Q: What does r²SCAN+rVV10 give for YAuSnTe3 (Pnma)?
A: The average electron effective mass is 0.69 mₑ.

Task: estimate the r²SCAN+U result for NaV3F10 (C2/c).
Answer: average net Bader charge per Na atom 0.92 e, average net Bader charge per V atom 2.15 e and average net Bader charge per F atom -0.74 e

Q: What does r2SCAN meta-GGA give for Nb5Mo4Zn (P4/mmm)?
A: The C_abs/V of a small sphere in water (400–700 nm) is 11 μm²/μm³ and the C_abs/V of a small sphere in water (700–1350 nm) is 3.6 μm²/μm³.

Q: What does r2SCAN meta-GGA give for calcium pyroarsenate (P-1)?
A: The pressure derivative of the band gap is 42.1 meV/GPa, the calculated V(dE_g/dV) is -3.66 eV, the calculated a_V (lowest direct gap) is -4.27 eV and the B is 87.0 GPa.

Task: estimate the r2SCAN meta-GGA result for LaAu5Al2 (Immm).
Answer: ρλ product along the least favorable axis 18.6 ×10⁻¹⁶ Ω m²

Q: What does r2SCAN meta-GGA give for ZnAl (R-3m)?
A: The EFG V_zz (Zn) is -2.23 ×10²¹ V/m², the η_Q(Zn) is 0.00, the magnitude of e²qQ/h at the Zn site is 6.58 MHz, the max. NQR freq. (Zn) is 1.97 MHz, the EFG V_zz (Al) is 0.27 ×10²¹ V/m² and the η_Q(Al) is 0.00.

Task: estimate the r²SCAN+rVV10 result for C26H20MnN10O4S2 (P-1).
Answer: average net Bader charge per Mn atom 1.58 e, average net Bader charge per C atom 0.38 e, average net Bader charge per O atom -1.22 e, average net Bader charge per N atom -1.12 e, average net Bader charge per H atom 0.21 e and average net Bader charge per S atom 0.19 e

Task: estimate the HSE06 hybrid DFT result for ordered Sr0.5Ca0.5CdPb (P3m1).
Answer: calculated band gap 0.00 eV

Q: What does r2SCAN meta-GGA give for Ag2CrO5 (C2/c)?
A: The E_hull is 82 meV atom⁻¹, the energy of cohesion is 3.88 eV per atom and the mass per unit volume is 5.14 g/cc.

Q: What does r²SCAN+U give for Na2CoGeO4 (Pc)?
A: The modulus of rigidity is 27.1 GPa, the elastic modulus is 72.7 GPa, the Poisson's coefficient ν is 0.34, the mass per unit volume is 3.75 g/cc, the B is 74.4 GPa and the Ranganathan–Ostoja-Starzewski anisotropy index is 0.93.

Q: What does r2SCAN meta-GGA give for Mg5NiAg2 (Pbam)?
A: The mean Bader atomic volume of magnesium is 7.0 Å^3, the mean Bader atomic volume of nickel is 34.3 Å^3 and the mean Bader atomic volume of silver is 36.7 Å^3.

Task: estimate the r2SCAN meta-GGA result for Sc6Pd7Al16 (Fm-3m).
Answer: site-resolved magnetic moment (Sc) 0.28 μ_B

Task: estimate the r2SCAN meta-GGA result for Ra2ScAmO6 (Fm-3m).
Answer: calculated minimum direct band gap 1.48 eV and calculated E_g^SOC 1.27 eV

Task: estimate the r2SCAN meta-GGA result for Ti6WAl3 (P21/m).
Answer: calculated band gap 0.00 eV

Q: What does r2SCAN meta-GGA give for SrLa3Ni (Pm-3m)?
A: The wavelength of the dip in reflectivity is 480 nm and the reflectance at the dip is 50 %.

Task: estimate the r2SCAN meta-GGA result for Sr3Al4Si2 (C2/m).
Answer: C44 43.0 GPa, C55 44.0 GPa, C66 39.3 GPa, C15 -11.3 GPa, C25 -10.9 GPa and C35 -17.4 GPa